First-principles data

- Ni3V2O8 [Cmce], Zn substituting for V, 1 in 4: vdW-DF-cx net spin moment of the cell 9.014 μB, largest spin moment on one atom 1.407 μB
- Br2 Cl1 H1 K4 [P2/m], neutral copper interstitial (Cuᵢ), supercell size: 32 atoms: r2SCAN meta-GGA net spin moment of the cell 1 μB, largest spin moment on one atom 0.099 μB
- Cd1 Mg2 O8 Zn5 [P3m1], neutral zinc vacancy defect (Vac_{Zn}) (site 1 of 5), supercell size: 64 atoms: r²SCAN+D4 net spin moment of the cell 1.994 μB, largest spin moment on one atom 0.480 μB
- In2Al4P3Sb3 [P3m1], Zn substituting for In (next to 3 P and 1 Sb), 1 in 8: vdW-DF (remark: doubtful) net spin moment of the cell 0.000 μB, largest spin moment on one atom 0.000 μB
- Cd3Zn3S4Se2 [P-4m2], neutral Zn vacancy (next to 2 S and 2 Se), 24-atom cell: DFT-LDA (remark: doubtful: the moment doesn't fit the electron count, so bands are partly filled on this k-mesh) net spin moment of the cell 0.560 μB, largest spin moment on one atom 0.134 μB
- Ag1 Be1 O4 V1 [I4̄], neutral silver vacancy defect (Va_{Ag}), supercell size: 35 atoms: r²SCAN+D3(BJ)-ATM net spin moment of the cell 1 μB, largest spin moment on one atom 0.143 μB
- nickel oxide (NiO) [R3̄m], tellurium dopant on a nickel site (Te_{Ni}), on 1 of 14 sublattice sites: HSE06 hybrid DFT net spin moment of the cell 0.000 μB, largest spin moment on one atom 1.650 μB
- C6 K2 N6 Pt1 [P3̄1m], arsenic dopant on a carbon site (As_{C}), on 1 of 18 sublattice sites: r²SCAN+D3(BJ) net spin moment of the cell 1 μB, largest spin moment on one atom 0.531 μB
- Ba2 Cu1 O7 Si2 [P4̄2₁m], bismuth dopant on a silicon site (Bi_{Si}), on 1 of 8 sublattice sites: EV93 net spin moment of the cell 4.996 μB, largest spin moment on one atom 0.661 μB
- Co1 La1 Sb2 [P4/nmm], neutral lanthanum vacancy defect (Vac_{La}), supercell size: 32 atoms: DFT (PBEsol) (remark: doubtful) net spin moment of the cell 5.683 μB
- rhombohedral barium titanate, ruthenium dopant on a titanium site (Ru_{Ti}), on 1 of 9 sublattice sites: DFT (PBEsol) net spin moment of the cell 2 μB, largest spin moment on one atom 1.115 μB
- cotunnite-type calcium fluoride, sodium dopant on a calcium site (Na_{Ca}), on 1 of 8 sublattice sites: r²SCAN+D3(BJ)-ATM net spin moment of the cell 1 μB, largest spin moment on one atom 0.232 μB
- pyrite-type zinc peroxide, iron dopant on a zinc site (Fe_{Zn}), Fe doping level: 6.25%: r2SCAN meta-GGA net spin moment of the cell 4 μB, largest spin moment on one atom 3.582 μB
- Cd4 Hg1 S3 Te2 [Cm], antimony dopant on a tellurium site (Sb_{Te}) (site 1 of 2), on 1 of 6 sublattice sites: r2SCAN meta-GGA (remark: doubtful) net spin moment of the cell 0.000 μB, largest spin moment on one atom 0.000 μB
- cadmium indate (CdIn₂O₄) [I4₁/amd], silver dopant on a cadmium site (Ag_{Cd}), on 1 of 4 sublattice sites: HSE06 hybrid DFT net spin moment of the cell 1 μB
- Al3 N1 P2 [P4̄m2], silicon dopant on a phosphorus site (Si_{P}) (site 3 of 3), on 1 of 16 sublattice sites: r2SCAN meta-GGA (remark: doubtful) net spin moment of the cell 0.259 μB, largest spin moment on one atom 0.082 μB